Nb<sub>2</sub>TiSiC<sub>4</sub> (P3m1, #156), ε_[11-20] = +0.8%, uniaxial by DFT (LDA) → density of states within about 0.2 eV of the Fermi level 0.462 states/eV per atom
MgPtPd<sub>2</sub> (P4/mmm, #123) by DFT (LDA) → density of states within about 0.2 eV of the Fermi level 0.976 states/eV per atom, mean Fermi velocity 3.824 10⁵ m/s, shear modulus (Hill average) 65.06 GPa, Young's modulus (Hill average) 175.0 GPa, elastic constant C11 236.7 GPa, elastic constant C12 153.6 GPa